DFT results

At the r2SCAN meta-GGA level, a Zn atom (bonded to 4 O; 2.97 Å from the defect) at an O vacancy (charge +2; the missing O was bonded to 1 Ga and 2 Zn; nearest metals Zn at 2.3 Å, Zn at 3.0 Å, Ga at 3.4 Å, Zn at 3.5 Å and Ga at 3.6 Å) in glassy InGaZnO4 (remark: such values missed their lab check; a learned potential made the glass; includes a lasting rearrangement of the glass) shows a ⁶⁷Zn quadrupolar coupling constant C_Q of 33.0 MHz and an asymmetry parameter η of the electric field gradient tensor of 0.67.